First-principles data

a free-standing (110) film of 4 cation layers cut from tetragonal (P42/nmc) HfO2, indexed on a 3.6 × 3.6 × 5.2 Å cell, in-plane lattice relaxed, with areas as cut, bare, held to its symmetry | r2SCAN+rVV10 (remark: not checked against measurements; keeps its phase only while its symmetry is held; the k-mesh can miss a band edge) | average ionization potential of the two surfaces 7.69 eV | depth of the conduction band minimum below the vacuum level, averaged over both faces 4.00 eV | calculated band gap (counting any surface states) 3.7 eV
vacuum-separated Hf0.5Zr0.5O2 (101) slab containing 5 cation planes and constructed from the tetragonal structure (space group P42/nmc), 3.6 x 3.6 x 5.2 Å reference cell for hkl, interleaved Hf and Zr planes, top and bottom surfaces each with 6 H2O adsorbed per 45 Å² cell | one-shot HSE06 on r2SCAN+rVV10 orbitals and geometries (remark: this method missed its lab check; some molecules are loosely bound and turn easily; sensitive to the arrangement of H; the k-mesh can miss a band edge) | ionisation energy from the bulk band edge (face with the higher vacuum level) 6.47 eV | E_vac − E_VBM(bulk) on the side with the lower vacuum level 6.40 eV
free-standing (110) slab of polar orthorhombic (Pca21) ZrO2 with 8 cation layers, polar axis [001], 1 added O (peroxo) per side per 37 Å² cell | HSE06 on r2SCAN+rVV10 geometries (remark: this method missed its lab check; the k-mesh can miss a band edge) | ionization energy from the bulk VBM averaged over both surfaces 7.34 eV